DFT results

| Compound | System | Functional | Remark | BE(O 1s) relative to E<sub>vac</sub> of the surface prior to adsorption (single-line experimental calibration) [eV] | O 1s binding energy shift relative to the substrate peak [eV] | Initial-state O 1s chemical shift referenced to the substrate signal [eV] | Relaxation contribution to the O 1s chemical shift with respect to the substrate peak [eV] |
|---|---|---|---|---|---|---|---|
| amorphous Al2O3 with 7.2 OH per nm² | surface O atom (bonded to H and 2 Al; donating an H bond to O; 2.5 Å below the adsorbate-free surface's top heavy atom) beside intact adsorbed WF6, coverage 0.90 per nm² | r2SCAN ΔSCF on r2SCAN+rVV10 geometries | its lab check passed, but had no case like this; one small patch, and a learned potential made the glass; the surface is metastable, as it has a lower form; a bond of the surface opens | 538.00 | 1.97 | 1.39 | 0.58 |